Computed values

tetragonal ordered Sn₀.₅Ge₀.₅O₂ [P4̄2₁m] was studied in HSE06 hybrid DFT, where its calculated smallest direct gap equals 2.390 eV.
Within GW (G0W0@PBE), HfAsI [P3m1] (-1% biaxial strain in the (0001) plane) is found to have a calculated smallest direct gap of 2.222 eV.